1. 3C-SiC (space group F-43m), +2% biaxial strain in the (110) plane: DFT (LDA) orientationally averaged effective hole mass (harmonic average) 0.505 m_e; vs experiment: unstrained SiC (3C, F-43m): hole mass 0.45 m_e